DFT results

amorphous phase of ZnSnO3, reaction Zn-O + H2 → Zn-H + H-O of one molecule with one Zn-O bond, at one 2 Å bond picked for a low transition state, with the attacked Zn bonded to 4 O, and the leaving O to 1 Zn and 2 Sn at angles of 102° and 117° to the bond; r²SCAN+rVV10 (remark: a learned potential made the glass; other bonds change too; reducing the cations instead may be far more favourable); zero-point energy correction to the transition-state energy relative to the free gas and the empty glass 0.10 eV; ZPE(products) − ZPE(free reactant molecule) − ZPE(empty glass) 0.20 eV
amorphous phase of Hf2Si2O5N2, reaction Hf-O + H2 → Hf-H + H-O of one molecule with one Hf-O bond, at one 2.17 Å bond picked as typical, with the attacked Hf bonded to 6 O and 1 N, and the leaving O to 1 Si and 2 Hf at angles of 98° and 121° to the bond; r²SCAN+rVV10 (remark: a learned potential made the glass; other bonds change too; the attacked bond doesn't fully break); zero-point energy correction to the transition-state energy relative to the free gas and the empty glass 0.14 eV; ZPE(products) − ZPE(free reactant molecule) − ZPE(empty glass) 0.26 eV
Si52N56H16 model of Si-rich a-SiN:H with 13% hydrogen content, reaction Si-Si + HCl → Si-Cl + H-Si of one molecule with one Si-Si bond, at one 2.41 Å bond picked as typical, with the attacked Si bonded to 1 H, 2 N and 1 Si, and the leaving Si to 3 N and 1 Si at angles of 107°, 110° and 111° to the bond; r²SCAN+rVV10 (remark: the glass is a bond-switching model; other bonds change too); zero-point energy correction to the transition-state energy relative to the free gas and the empty glass 0.01 eV
borosilicate glass with four B to 15 Si (modelled as Si30B8O72), reaction Si-O + HCl → Si-Cl + H-O of one molecule with one Si-O bond, at one 1.62 Å bond picked for a low transition state, with the attacked Si bonded to 4 O, and the leaving O to 1 B and 1 Si at an angle of 136° to the bond; r²SCAN+rVV10 (remark: the glass is a bond-switching model; rough, as the saddle's unstable mode wasn't resolved); zero-point energy correction to the transition-state energy relative to the free gas and the empty glass 0.13 eV
β-Si3N4(0001) surface terminated with 6.0 F and 6.0 NH per nm², etch step (*N)2(*NH)SiF + Cl(g) → (*N)2SiClF + *NH• (Cl• breaking the Si-N back bond (to *NH), from the Si side), 1.50 nm² cell; r²SCAN+rVV10 (remark: the saddle covers only a later part of the step; the saddle may be that of another motion; without the halogen atom's spin-orbit coupling); ZPE correction to ETS (referenced to separated reactants) -0.05 eV
amorphous phase of In2O3, reaction In-O + H2 → In-H + H-O of one molecule with one In-O bond, at one 2.23 Å bond picked as typical, with the attacked In bonded to 6 O, and the leaving O to 4 In at angles of 101°, 103° and 114° to the bond; r²SCAN+rVV10 (remark: a learned potential made the glass; reducing the cations instead may be far more favourable; rough, as the saddle's unstable mode wasn't resolved); zero-point energy correction to the transition-state energy relative to the free gas and the empty glass 0.20 eV
otherwise H-terminated diamond (111) surface, reaction H2O(g) → OH* + H* (dissociative adsorption) at two neighbouring top atoms (bare C and bare C), 0.88 nm² cell; r²SCAN+rVV10 (remark: a structure isn't fully relaxed; its electronic state is in doubt); zero-point vibrational energy (ZPVE) correction to the TS energy, relative to the separated reactants -0.02 eV; ΔZPE_ads before reaction 0.05 eV; ΔZPE of reaction (separated reactants → product) 0.20 eV
amorphous phase of GeSe, reaction Ge-Ge + H2O → Ge-OH + H-Ge of one molecule with one Ge-Ge bond, at one 2.56 Å bond picked as typical, with the attacked Ge bonded to 1 Se and 2 Ge, and the leaving Ge to 1 Se and 3 Ge at angles of 98°, 128° and 132° to the bond; r²SCAN+rVV10 (remark: a learned potential made the glass; the attacked bond doesn't fully break; includes a lasting rearrangement of the glass); zero-point energy correction to the transition-state energy relative to the free gas and the empty glass -0.07 eV; ZPE(products) − ZPE(free reactant molecule) − ZPE(empty glass) -0.02 eV